Within r2SCAN meta-GGA, WSm2SiO8 (I-4, tetragonal) is found to have a formation energy from the elements of -3.22 eV per atom.
Within r2SCAN meta-GGA, Rh2S3 (R-3c) is found to have a formation energy from the elements of -0.63 eV per atom. As measured, Rh2S3 (orthorhombic, Pbcn) has a formation enthalpy of -243 kJ/mol (298 K).
Within DFT (PBEsol), KNa(NO2)2 (P-1) is found to have a formation energy from the elements of -0.96 eV per atom.
Within HSE06 hybrid DFT, ZnMg2As2 (P4_2/nmc, tetragonal) is found to have a formation energy from the elements of -0.50 eV per atom.
Al2CF2 (P3m1, trigonal) was studied in r2SCAN+D4, where its formation energy from the elements equals -1.68 eV per atom.
Within r2SCAN meta-GGA, Hf2BBi (P6_3/mmc, hexagonal) is found to have a formation energy from the elements of -0.56 eV per atom.
Within r2SCAN meta-GGA, PbPdO2 (Imma) is found to have a formation energy from the elements of -0.93 eV per atom.
Within r2SCAN meta-GGA, NiRe3 (P6_3/mmc, hexagonal) is found to have a formation energy from the elements of -0.12 eV per atom.
Y2S (R-3m, rhombohedral) was studied in r2SCAN meta-GGA, where its formation energy from the elements equals -1.47 eV per atom.
epsilon-ZrH2 (I4/mmm, tetragonal) was studied in r2SCAN meta-GGA, where its formation energy from the elements equals -0.64 eV per atom. As measured, it has a formation enthalpy of -167.4 kJ/mol.
Au2Ba4Li (R-3m, rhombohedral) was studied in r2SCAN meta-GGA, where its formation energy from the elements equals -0.42 eV per atom.
Within DFT (PBEsol), Ni2SiP (Pmn2_1, orthorhombic) is found to have a formation energy from the elements of -0.54 eV per atom.